First-principles data

- CuInSe2, doped with 10^18 cm⁻³ Cd, grown at 600 °C with anion share 1 and copper share 0.8: VASP (PBEsol with hybrid band edges) (remark: a lower limit) log10 of the solubility per cm³ 21.50
- Cu₂O:Li ([Li] = 10^19 cm⁻³, growth temperature 1020 °C, anion share 0.25): HSE06 defect energies in mass-action equilibrium (remark: a lower limit) log10 of the solubility per cm³ 21.50
- CuGaSe₂:Li ([Li] = 10^18.8 cm⁻³, growth temperature 950 °C, anion share 1, Cu share 0.5): HSE (33% exact exchange) defect energies with mass action (remark: a lower limit) log10 of the solubility per cm³ 21.50